First-principles data

1. Fe₃Al (P6₃/mmc): DFT-r2SCAN slope of ln(magnetic moment) vs. ln(volume) 0.64, B 152 GPa; vs experiment: Fe3Al (Fm-3m): bulk modulus 136 GPa (298 K, isothermal)
2. HfTi₂Al (Cmcm): DFT-r2SCAN 400–700 nm absorption cross section per volume of a sphere in water in the small-particle limit 13 μm²/μm³, 700–1350 nm absorption cross section per volume of a sphere in water in the small-particle limit 4.9 μm²/μm³
3. Tl₂CdCoF₆ (P2/m): DFT-HSE06 calculated bandgap energy 3.7 eV
4. Sc₂Mg₂Pd₃ (R3̄m): DFT-r2SCAN main component V_zz of the EFG tensor at Sc 3.70 ×10²¹ V/m², quadrupole asymmetry parameter for scandium 0.00, size of the Sc NMR quadrupolar coupling C_Q 19.7 MHz, highest zero-field quadrupole resonance frequency of the Sc nuclei 4.22 MHz, main component V_zz of the EFG tensor at Mg -1.59 ×10²¹ V/m², quadrupole asymmetry parameter for magnesium 0.00
5. Cs3TbDy2Se6 (C2/m): r²SCAN+rVV10 shifted to the HSE06 gap long-wavelength refractive index 2.29, ε_inf 5.23, real refractive index (589 nm) 2.43, static electronic birefringence 0.071, birefringence Δn at 589 nm 0.100, Abbe number V_d 11
6. Ca3HfZr2As6 (C2/m): DFT-r2SCAN volume 23 Å^3/atom
7. Bi₂O₃ (Pbcn): r²SCAN+rVV10 calculated minimum direct band gap with spin-orbit coupling 2.72 eV; vs experiment: Bi2O3 (β, tetragonal, P-421c): band gap 2.58 eV
8. Rb₂VCl₄F (P4/mmm): r²SCAN+U+rVV10 shifted to the HSE06 gap direct absorption onset at α = 1 μm⁻¹ 4.29 eV, calculated absorption onset relative to the band gap 1.07 eV, direct absorption onset at α = 10 μm⁻¹ 4.73 eV, α at 589 nm (direct transitions only) 0.00 per μm, ideal solar conversion efficiency of a 0.5 micron thick PV cell without phonon-assisted absorption 0.0 %
9. K3IrF6 (P21/c): DFT-HSE06 calculated bandgap energy 4.8 eV
10. K₂CaCu₆O₂(AsO₄)₄ (C2): DFT-r2SCAN electron m* (∥ c) 2.2 mₑ
11. CuIBr₃ (P1̄): DFT-HSE06 magnitude of the largest Cu magnetic moment within atomic spheres 0.54 μ_B, magnitude of the largest Br magnetic moment within atomic spheres 0.15 μ_B
12. RbSn₄S₈ (C2/m), 119Sn Mössbauer parameters: r²SCAN+rVV10 mean IS (vs. CaSnO₃ or SnO₂) 1.48 mm/s
13. Mg₂WMoO₆ (P1): r²SCAN+U main component V_zz of the EFG tensor at W 17.8 ×10²¹ V/m², quadrupole asymmetry parameter for tungsten 0.41, main component V_zz of the EFG tensor at Mo 3.25 ×10²¹ V/m², quadrupole asymmetry parameter for molybdenum 0.24, size of the Mo NMR quadrupolar coupling C_Q 1.73 MHz, highest zero-field quadrupole resonance frequency of the Mo nuclei 0.513 MHz
14. Cu₃Ag (C2/c): DFT-r2SCAN bare intraband plasma frequency ħω_p 8.45 eV, unscreened plasma energy (minimum over polarisation directions) 8.13 eV, lowest volume plasmon energy E_p 8.96 eV, plasmonic quality factor −ε_1/ε_2 at 633 nm 1.7, solar absorptance of an opaque sample 18 %, fraction of daylight transmitted by a 10-nm-thick film 44 %
15. Sc₄IrAg₃ (R3̄m): DFT-r2SCAN imaginary part of the dielectric constant due to interband transitions at 0.5 eV 75, imaginary part of the dielectric constant due to interband transitions at 0.75 eV 34, imaginary part of the dielectric constant due to interband transitions at 1 eV 17, imaginary part of the dielectric constant due to interband transitions at 1.25 eV 13, imaginary part of the dielectric constant due to interband transitions at 1.5 eV 10, imaginary part of the dielectric constant due to interband transitions at 2 eV 8.9
16. Tl2MnF5·H2O (Cmcm): DFT-HSE06 calculated bandgap energy 3.4 eV
17. Ca₂(OH)₂IBr (Cm): r²SCAN shifted to the HSE06 gap long-wavelength refractive index 1.79, ε_inf 3.19, real refractive index (589 nm) 1.82, static electronic birefringence 0.024, birefringence Δn at 589 nm 0.028, Abbe number V_d 32
18. Na₂YWO₄(PO₄) (Ibca): DFT-r2SCAN volume 14 Å^3/atom
19. Na₄Cd₂Si₃O₁₀ (C2/c): DFT-r2SCAN 44 component of the elastic stiffness tensor in Voigt notation 40.8 GPa, 55 component of the elastic stiffness tensor in Voigt notation 27.8 GPa, 66 component of the elastic stiffness tensor in Voigt notation 29.7 GPa, 15 component of the elastic stiffness tensor in Voigt notation -3.5 GPa, 25 component of the elastic stiffness tensor in Voigt notation -6.7 GPa, 35 component of the elastic stiffness tensor in Voigt notation -5.3 GPa
20. La₅Zn₂Ga (I4/mcm): DFT-r2SCAN closest Zn–Zn contact distance 2.55 angstrom, minimum La–Zn interatomic distance 3.15 angstrom, minimum La–Ga interatomic distance 3.27 angstrom
21. Rb2PtBr4 (I4/mmm): r²SCAN+rVV10 size of the Br NMR quadrupolar coupling C_Q 302 MHz, highest zero-field quadrupole resonance frequency of the Br nuclei 152 MHz
22. CoFe₃(PO₄)₄ (Pm): r²SCAN+U electron effective mass m* 17.00 mₑ
23. FrNa₂P (Pmmn): r²SCAN+rVV10 minimum Na–P interatomic distance 2.90 angstrom, minimum Fr–Na interatomic distance 3.78 angstrom
24. MgIrIn (P4₂/mmc): DFT-r2SCAN intraband plasma frequency 6.16 eV, Fermi velocity v_F (rms) 9.88 ×10⁵ m/s, ρλ 13.1 ×10⁻¹⁶ Ω m², ω_p,min 4.49 eV, highest plasma frequency ω_p in any direction 6.84 eV, resistivity scaling figure of merit ρλ for the best axis 10.8 ×10⁻¹⁶ Ω m²